Computed values

DyPN2 in Pmmn | r2SCAN meta-GGA | P–N nearest-neighbor distance 1.59 Å | Dy–N nearest-neighbor distance 2.38 Å
Sc2Se in Cmcm | r2SCAN meta-GGA | Sc–Se nearest-neighbor distance 2.67 Å